| crystal | case | functional | remark | mean length of the bonds involved in the stretch [angstrom] |
|---|---|---|---|---|
| a-SiO₂ terminated by OH at an areal density of 4.1 nm⁻² | band of the antisymmetric Hf-O stretch of O bonded to C and Hf (mixed with the O-C stretch of CH3 bonded to O; one mode per cell) at the reacting site before the step O-H* + O-Hf(OMe)3* → (O)2Hf(OMe)2* + MeOH (earlier: Hf(OMe)4 monomer binds at O-H and loses OMe as MeOH), lateral cell size 1.5 nm² | DFT (PBEsol) | one small patch, and a learned potential made the glass | 1.911 |